[GGA-PBE] Heusler Cu2ZrAl (Fm-3m), (110) surface: surface energy γ = 1.71 J/m2
[GGA-PBE] cubic NiCuBe2 (3 3 1) (Fm-3m), NM calculation: surface energy γ = 2.13 J/m2
[r²SCAN] tetragonal LiScC (0 0 1) (P4/nmm): surface energy γ = 0.65 J/m2
[r²SCAN] SrAuPb (F-43m), (110) surface, another cut: surface energy γ = 0.66 J/m2